r2SCAN with HSE06 band edges run on Sr5Ti2N6 (C2/c), Tm_Sr center, site 8f at 0.16 0.38 0.72, in the growth that favours it most (remark: further charges may be stable) finished: defect formation energy at mid-gap = 0.46 eV
r2SCAN meta-GGA run on paracelsian-type SrGa2Si2O8(010) surface, terminated by O (out of 3 O), with GaSiO2, 2 O (out of 3 O) and O beneath finished: specific surface energy = 1.07 J m⁻²
r2SCAN+rVV10 with HSE06 band edges run on Rb2Hg3S4 (Ibam), Li_Hg center, site 4a at 0 0 0.25, in the growth that favours it most finished: defect formation energy ΔHD,q (q = +1, EF = EV) = -0.15 eV, defect formation energy ΔHD,q (q = -1, EF = EV) = 1.47 eV
HSE06 hybrid DFT run on HgCd3Te4 (P-43m), V_Hg center finished: (0/+2) transition level above the valence band = 0.24 eV, (0/+2) transition level below the conduction band = 0.88 eV, (-2/0) transition level above the valence band = 0.34 eV, (-2/0) transition level below the conduction band = 0.78 eV
r2SCAN+rVV10 with HSE06 band edges run on Rb5LiO2Te (P4/mmm), F_Te center, in the growth that favours it most (remark: further charges may be stable) finished: defect formation energy ΔHD,q (q = +1, EF = EV) = -0.60 eV, defect formation energy ΔHD,q (q = -1, EF = EV) = 3.74 eV
r2SCAN with HSE06 band edges run on chalcopyrite copper gallium diselenide, Se_i center finished: (0/+1) donor level above the valence band = 0.30 eV, (0/+1) donor level below the conduction band = 1.05 eV
HSE06 hybrid DFT run on Sr4Hf2.714Ti0.286O10 (I4/mmm), random mixed crystal finished: calculated bandgap = 4.75 eV
r2SCAN meta-GGA run on Ba3Ca2Si2N6(110) surface (C2/c), N-terminated, with Ba beneath finished: E_CBM − ESS (lowest unoccupied surface state) = 0.87 eV, half the trace of the surface stress tensor (tensile positive) = 0.7 N/m
HSE06 hybrid DFT run on Cd2SnSiP4 (I-4), (001) surface, ending in half a plane of CdSn over 2 P, from the bulk band edges finished: conduction band minimum below the vacuum level = 2.79 eV
HSE06 hybrid DFT run on β-gallium oxide (C2/m), (Al_Ga–V_Ga) defect complex (remark: Al_Ga–v_Ga(+1) can rearrange into a lower defect; Al_Ga–v_Ga can rearrange into a lower defect; v_Ga(+2) can rearrange into a lower defect; the host may rearrange around v_Ga(+2); v_Ga can rearrange into a lower defect) finished: complex binding energy for Fermi level at the host's own trapped hole's level (energy cost of separating the pair) = -1.00 eV
r2SCAN+rVV10 run on SrZnBi2 (I4/mmm), (103) surface, ending in Bi over Bi and Zn finished: E_vac − EF = 4.14 eV
r2SCAN meta-GGA run on Ca2Nb2O7 (P21), (10-1) surface, ending in O over O and Ca finished: outward relaxation of surface O atoms relative to the slab center = -0.07 Å